| Compound | Space group | observed | Method | ΔH$_{f}$ [eV atom⁻¹] |
|---|---|---|---|---|
| cubic NaMnSe$_{2}$ | Fd-3m | - | r2SCAN | -0.98 |
| triclinic Li$_{3}$WO$_{4}$(OH) | P-1 | - | r2SCAN | -2.19 |
| trigonal CuCo$_{2}$Se$_{3}$ | P3m1 | - | r2SCAN+rVV10 | -0.23 |
| orthorhombic V$_{2}$O$_{5}$ | Cmm2 | V2O5 (Pmmn): formation enthalpy = -1600 kJ/mol (298 K) | r2SCAN | -2.45 |